Calculations on CoSi4O10 [P4/ncc, tetragonal] with LDA+U yield a net spin moment of 0.2 μB per atom. Calculations on CdClI [P21/m, monoclinic] with HSE06+BSE yield a BSE refractive index at 589 nm of 2.235. With PET-OMAD-S (machine-learned potential), we obtain for HfPd3Te2Se6 [P1, triclinic] an average volume per atom of 22 Å³/atom. Calculations on the indium gallium zinc oxide InGaZnO4 [R3m, rhombohedral] (biaxially strained by +3% in the (11-20) plane) with DFT (r2SCAN) yield a strain along the (11-20) plane normal of -2.787 %. Calculations on Hf2Cr intermetallic [C2/m, monoclinic] with PET-OMat-S (machine-learned potential) (remark: without LO-TO splitting) yield a highest Γ-point phonon frequency of 240 1/cm. With PET-OMat-S (machine-learned potential), we obtain for SbGa3N4 [Cm, monoclinic] a softest optical mode frequency at q = 0 (negative if unstable) of 56.14 1/cm. Calculations on the zirconium molybdenum carbide Zr4MoC4 [I4/m, tetragonal] with PET-OMat-S (machine-learned potential) yield an enthalpy of formation of -0.7 eV per atom. Calculations on the lead zinc sulfide Pb4ZnS5 [R-3m, rhombohedral] with SOGGA11 yield a theoretical energy gap of 0.0 eV. With DFT (r2SCAN), we obtain for the magnesium titanium oxide MgTiO3 [R32, rhombohedral] (R32 ordering, 12% unlike pairs) a theoretical energy gap of 0.9 eV. As measured, MgTiO3 (R-3) has a band gap of 3.7 eV (298 K). Calculations on C13H10N4Se5 [C2, monoclinic] with rVV10 yield an enthalpy of formation of 0.1 eV per atom. Calculations on Sb5GaP5As [Pmm2, orthorhombic] (in the unit cell of In5GaP5As) with r2SCAN+D3(BJ)+SOC yield an average DOS within approximately ±0.4 eV of the Fermi level of 0.470 states/eV per atom. Calculations on Li2NiBr5 [Cm] (+1.6% biaxial strain in the (010) plane) with hybrid DFT (HSE06) yield a net spin moment of 0.0 μB per atom. With SCAN, we obtain for CaB2O4 [Cccm, orthorhombic] an onset of the high-absorption region (α ≥ 10/μm) of 8.506 eV, a reflectance R at λ = 589 nm of 6.742 %, a 589 nm refractive index of 1.701, a k (589 nm) of 0.000, a 193 nm refractive index of 1.898 and a k (193 nm) of 0.069. Calculations on Nb3Ti2Se7Te3 [P3m1] with rev-vdW-DF2 yield an average volume per atom of 23 Å³/atom. Calculations on I2Br [C2, monoclinic] (-1% axial strain in the [100] direction) with GLLB-SC yield an electron band mass of 0.87 m0. With DFT-PBEsol, we obtain for the lanthanum oxide LaO2 [P42/mnm, tetragonal] an average volume per atom of 16 Å³/atom. With DFT-PBEsol, we obtain for Bi2GeO5 [Cmc21, orthorhombic] a mh* (harmonic average over directions) of 1.472 m0. With r2SCAN+SOC, we obtain for ZrPd5Ga intermetallic [P4/mmm, tetragonal] (-2% axial strain in the [001] direction) an average volume per atom of 16 Å³/atom. With DFT (LDA), we obtain for 4H-SiC [P63mc] (+3.6% shear strain between [1-100] and [0001]) a mh* (harmonic average over directions) of 0.638 m0. As measured, unstrained SiC (4H, P63mc) has a hole mass of 1 m_e (300 K). With DFT-PBEsol, we obtain for the strontium nickel silicide Sr2NiSi3 [P-62m, hexagonal] an average DOS within approximately ±0.4 eV of the Fermi level of 0.354 states/eV per atom. Calculations on the strontium vanadium molybdenum oxide SrV2MoO8 [C2/m, monoclinic] (biaxially strained by -0.75% in the (010) plane) with DFT-PBEsol yield a maximum local spin moment of 0.974 μB, an energy relative to the unstrained structure of 0.659 meV/atom and a direction-averaged in-plane stress σip (positive for tension) of -0.757 GPa. With DFT (r2SCAN), we obtain for SnGe4S2Te3 [I4mm] (remark: doubtful: the gap is so narrow that the bands may be crossed or inverted) a theoretical smallest direct gap of 0.220 eV. With AM05, we obtain for Li2CP2 [I4/mmm, tetragonal] an average volume per atom of 24 Å³/atom. With SevenNet-l3i5 (machine-learned potential), we obtain for the cerium iridium oxide Ce6IrO12 [R-3, rhombohedral] a B0 of 145 GPa. With r2SCAN+rVV10, we obtain for PbGeTe6 [P4/mmm, tetragonal] (biaxially strained by +2.4% in the (110) plane) an average volume per atom of 32 Å³/atom. Calculations on K4CuAgSbBi [Cm, monoclinic] (+1.5% [001] uniaxial strain, lateral dimensions fixed) with AM05 yield a theoretical smallest direct gap of 1.103 eV. With TM, we obtain for MoB3 [R-3m] an average volume per atom of 9 Å³/atom. With hybrid DFT (HSE06), we obtain for Gd3Co2Zn intermetallic [P4/mmm, tetragonal] (in the unit cell of Lu3Co2Zn) a net spin moment of 3.9 μB per atom. Calculations on Ru5Ir2Ni intermetallic [R-3m, rhombohedral] with DFT (r2SCAN) yield an enthalpy of formation of 0.4 eV per atom. Calculations on Cs2AgIrCl6 [Fm-3m] with SevenNet-l3i5 (machine-learned potential) yield a softest optical mode frequency at q = 0 (negative if unstable) of 32.14 1/cm. Calculations on the chromium titanium niobium nitride CrTi2NbN4 [R3m, rhombohedral] (in the unit cell of CrV2NbN4) with DFT-PBEsol yield a net spin moment of 0.2 μB per atom. With DFT-PBEsol, we obtain for the aluminum germanide Al6Ge5 [R-3c, rhombohedral] a mh* (harmonic average over directions) of 0.291 m0, a G_VRH of 41.90 GPa, a Hill Young's modulus EH of 105.4 GPa, an elastic tensor component C11 of 126.7 GPa and an elastic tensor component C12 of 43.76 GPa.